Calculated properties

Crystal  Symmetry  Theory  Maximum site-projected spin moment [μB]
Cd4MnTe5  I-4, No. 82  DFT-PBEsol  4.150